Calculated properties

At the r²SCAN level, the recoil ejection of HfF from the surface of a-HfO2 with 6.7 OH per nm², modified by swapping OH for F at 5.0 per nm² (kick along the outward normal to the group HfF as a whole, which has 3 Hf-O and 2 Hf-F bonds to the surface and whose Hf lies 1.91 Å below the highest atom, 1.19 nm² cell at 0 K) (remark: a learned potential made the glass) shows a mean Hf-O bond length between it and the substrate before the kick of 2.06 Å, a mean Hf-F bond length between it and the substrate before the kick of 2.14 Å, a Hf–F distance inside the group before the recoil kick of 1.92 Å, a summed Bader atomic charges of the moiety before the momentum kick of 1.99 e, a q(Hf) of the kicked atom (Bader partitioning, before recoil) of 2.69 e and an avg. Bader charge (bonded F neighbors, pre-kick) of -0.76 e.